La2MgRh3Ga4 [P-4m2] by DFT (r2SCAN) -> spectral width of the indefinite-permittivity range 0.00 eV, avg. Im ε_inter for λ from 800 to 2500 nm 43